Pd3Si4Sr2Zn (#21) by GGA-PBEsol -> DOS within ~0.4 eV of EF 0.406 states/eV per atom
Hf4Ti2CN5 (P3m1), neutral N-on-C antisite, 48-atom cell by r²SCAN+SOC -> DOS within ~0.4 eV of EF 0.308 states/eV per atom
KBaSb (F-43m), Si substituting for Sb, 1 in 8 by LDA (remark: doubtful: it includes the strain energy of another functional's geometry) -> substitution energy 2.7 eV
AlCa2Zn3 (#8) by r²SCAN -> shortest nearest-neighbor distance 2.607 angstrom
Ba2N3P (001) (#2), thickness t = 18.8 Å by HISS+SOC -> electron affinity χ 0.9 eV
Rb2NbBr2I4 (C2/m), Te substituting for I (3-fold site), 1 in 16 by HSE (remark: doubtful: it includes the strain energy of another functional's geometry) -> substitution energy 0.6 eV
Fe2Al (I41/amd), (001) surface, 11.2 Å film by PBEsol+DMFT -> largest long-lived d-shell local moment in the paramagnetic state 1.843 Bohr magnetons, maximum short-time (τ = 0) d-shell moment 2.303 Bohr magnetons
CNO2Sc4 (100) (#139), thickness t = 4.5 Å by MS1 (remark: doubtful) -> DOS within ~0.2 eV of EF 0.396 states/eV per atom
AsRhSc (001) (#62), thickness t = 7.5 Å by PET-MAD-S 1.6 (machine-learned potential) -> surface energy per unit area 1.9 J/m2
LaPd2Sn2 (110) (#12), thickness t = 13.0 Å by rev-vdW-DF2 -> DOS within ~0.2 eV of EF 0.528 states/eV per atom
Ta16Ru2C9 (R3m), far pair by GGA-PBEsol -> DOS within ~0.4 eV of EF 0.407 states/eV per atom, pairwise interaction energy ΔE_int (positive = repulsive) 0.076 eV
CoNi5Pd2 (#160) by GGA-PBEsol -> DOS within ~0.4 eV of EF 1.400 states/eV per atom, spin polarisation of the electronic states near the Fermi level -63.69 %, maximum atom-resolved spin moment 1.827 Bohr magnetons
Fe3Ni4Pt (#166), neutral Ni-on-Fe antisite defect (Ni_Fe), 32-atom simulation cell, with respect to the elemental phases by HSE (remark: doubtful: it includes the strain energy of another functional's geometry) -> defect formation enthalpy ΔHf -0.5 eV
GeTe (P3m1), sheet, 3 layers by optB86b-vdW -> computed min. direct gap 0.866 eV
niobium(II) sulfide (#156) by HSE12 -> DOS within ~0.4 eV of EF 0.451 states/eV per atom
PtRu2Si6Zr6 (#71) by PET-OMAD-S (machine-learned potential) -> E_form -1.0 eV per atom